Calculated properties

With r2SCAN + SOC, we obtain for Cs2LiInF6 (space group Fm-3m) a valence spin splitting of 0.00 meV, a valence spin splitting coefficient α of 0.00 eV Å, a conduction spin splitting of 0.00 meV and a conduction spin splitting coefficient α of 0.00 eV Å. Calculations on Y12Ni5Al (space group Immm) with DFT-r2SCAN yield a nearest neighbours (Ni–Ni) of 2.44 Å, a nearest neighbours (Y–Ni) of 2.68 Å and a nearest neighbours (Y–Al) of 3.33 Å. Calculations on Hf2Ni3AgAl2 (space group P3m1) with DFT-r2SCAN yield a states at the Fermi level of 0.26 per eV per atom. Calculations on Rb2CaNpTe4 (space group P2/m) with r2SCAN+rVV10 yield a nearest neighbours (Np–Te) of 3.04 Å, a nearest neighbours (Ca–Te) of 3.17 Å and a nearest neighbours (Rb–Te) of 3.58 Å. With DFT-r2SCAN, we obtain for Rb2ScSi4O10F (space group P21/m) a mean Bader charge (Rb) of 0.89 e, a mean Bader charge (Sc) of 2.23 e, a mean Bader charge (Si) of 3.34 e, a mean Bader charge (O) of -1.65 e and a mean Bader charge (F) of -0.81 e. With r2SCAN+rVV10, we obtain for Sr2HgNpS5 (space group Cmc21) a site moments (Np) of 2.92 μB. With r2SCAN+rVV10, we obtain for C4H8N2O2 (space group Pbca) an electron mass (along c) of 12 m_e, an electron mass (along b) of 14 m_e and an electron mass (along a) of 17 m_e. With DFT-r2SCAN, we obtain for Sr2Ag5Zn2 (space group P4/mmm) a volume of 22 Å³ per atom.